Compound	Space group	Theory	Result
Sn3La8Sb3	C2	r2SCAN+rVV10	density of states at the Fermi level 0.96 per eV per atom
SiH2Cl2	Fdd2	HSE06	calculated bandgap energy 6.59 eV
AlCo4Sc	F-43m	r2SCAN	optical reflectivity R at 450 nm 56 %; optical reflectivity R at 550 nm 55 %; optical reflectivity R at 633 nm 62 %; optical reflectivity R at 650 nm 62 %
Sc2GeP	R-3m	r2SCAN	optical dielectric constant (real part, 633 nm) 5.8; absorptive part ε_2 of the complex permittivity for 633 nm light 19
UBaRbS4	I4mm	r2SCAN+rVV10	U spin moment magnitude (with SOC) 1.06 μ_B
HfAgGe2O7	C2	r2SCAN	calculated minimum vertical gap between the valence and conduction bands 0.90 eV; calculated band gap including spin-orbit coupling 0.70 eV
RuTlK2Cl6	P-1	r2SCAN+rVV10	maximum spin moment within an atomic sphere 0.71 μ_B
Ti2Al2PbO8	P-3	r2SCAN	mean atoms-in-molecules (AIM) charge on Pb 1.53 e; mean atoms-in-molecules (AIM) charge on Al 2.57 e; mean atoms-in-molecules (AIM) charge on Ti 2.27 e; mean atoms-in-molecules (AIM) charge on O -1.40 e